DFT results

| formula | system | functional | remark | result |
|---|---|---|---|---|
| clean W(110) | reaction HfCp(OMe)3 → Hf(C5H5)(OMe)2* + OMe* (HfCp(OMe)3 = (cyclopentadienyl)trimethoxohafnium) at a full inhibitor layer of aniline (bound by aniline → C6H6N* + ½ H2; 2.7 per nm²), 1.48 nm² periodic slab, gas held at 10 Pa | transition-state theory on r²SCAN+rVV10 | not checked against measurements; from a constrained structure, not a true saddle; with estimated vibrations | log10 of the forward prefactor in s⁻¹ at 250 °C, with the adsorbed state as the initial state 8.2; log10[k(250 °C)/s⁻¹] for the adsorbed precursor state reacting -20.9 |
| amorphous HfO2 with 6.7 OH per nm² | reaction O-H* + Hf(NMe2)4 → O-Hf(NMe2)3* + HNMe2 (Hf(NMe2)4 = tetrakis(dimethylamido)hafnium) at a full inhibitor layer of benzoic acid (bound by PhCOOH + OH* → C7H5O2* + H2O; 5.0 per nm²), 1.19 nm² cell, gas at 10 Pa | transition-state theory on r²SCAN+rVV10 | not checked against measurements; from a constrained structure, not a true saddle; one patch of a glass that a learned potential made; with estimated vibrations | log10 of the forward prefactor in s⁻¹ at 250 °C, with the adsorbed state as the initial state 9.9; log10[k(250 °C)/s⁻¹] for the adsorbed precursor state reacting -74.4 |
| bare TiN(100) | reaction [CH3O]* + Ru(PhEt)(Et-chd) → [CH3O]Ru(PhEt)* + Et-chd (Ru(PhEt)(Et-chd) = (1-ethyl-1,4-cyclohexadiene)(ethylbenzene)ruthenium) at a full inhibitor layer of trimethoxy(propyl)silane (bound by Si(nPr)(OMe)3 → SiC5H13O2* + CH3O*; 1.7 per nm²), less one molecule per cell,, 1.78 nm² cell, gas at 10 Pa | transition-state theory on r²SCAN+rVV10 | not checked against measurements; a spectator ligand has slipped on or left its metal; from a constrained structure, not a true saddle; with estimated vibrations | log10 of the forward prefactor in s⁻¹ at 250 °C, with the adsorbed state as the initial state 13.9; log10[k(250 °C)/s⁻¹] for the adsorbed precursor state reacting -14.3 |
| clean Cu(100) | reaction [C4H9S]* + Hf(NMe2)4 → NMe2* + [C4H9S]Hf(NMe2)3 (Hf(NMe2)4 = tetrakis(dimethylamido)hafnium) at a full inhibitor layer of butanethiol (bound by BuSH → C4H9S* + ½ H2; 5.9 per nm²), less one molecule per cell,, 1.01 nm² periodic slab, gas held at 10 Pa | transition-state theory on r²SCAN+rVV10 | not checked against measurements; a surface atom is drawn up, over an unknown barrier; an inhibitor lifts off the surface, over an unknown barrier; from a constrained structure, not a true saddle; the reference layer relaxed to a lower form; with estimated vibrations | log10 of the forward prefactor in s⁻¹ at 250 °C, with the adsorbed state as the initial state 9.9; log10[k(250 °C)/s⁻¹] for the adsorbed precursor state reacting -21.2 |
| clean Ru(0001) | reaction [C12H28NSi]* + Hf(NMe2)4 → NMe2* + [C12H28NSi]Hf(NMe2)3* (Hf(NMe2)4 = tetrakis(dimethylamido)hafnium) at a full inhibitor layer of (dimethylamino)dimethyl(octyl)silane (bound by SiMe2(nOct)(NMe2) → SiC12H28N* + ½ H2; 1.9 per nm²), 1.57 nm² periodic slab, gas held at 10 Pa | transition-state theory on r²SCAN+rVV10 | not checked against measurements; an unconfirmed saddle; with estimated vibrations | log10 of the forward prefactor in s⁻¹ at 250 °C, with the adsorbed state as the initial state 8.6 |